In-vacancy defect near the interface between Al2O3 and In0.5Ga0.5As(110), interface 2 (lower In0.5Ga0.5As (110) vs Al2O3), 2.6 Å into In0.5Ga0.5As, site with 4 As bonds; HISS (remark: one site in one model; one charge is only metastable; the defect moves or rebonds away from this site; includes a wider rearrangement of the stack; not converged with the cell's size; an unsure charge correction; the same calculation in HSE06 missed its lab check); transition level above valence band of In0.5Ga0.5As (+1/-1) -0.06 eV